First-principles data

LaNiO6I(11-20) (space group P312, no. 149), d_slab = 10.4 Å
functional: DFT-HSE06
E_surf: 1.52 J/m2